PBEsol at r2SCAN's lattice run on CuAu-I ordered In0.5Ga0.5As (P-4m2, #115), Si_Ga defect, alternate (001) planes of In and Ga, unlike the mostly random real alloy, charge +1, D2d-symmetric finished: average distance between the defect Si and its 4 neighbouring As atoms in a supercell of 64 lattice sites sampled at a single k-point = 2.418 Å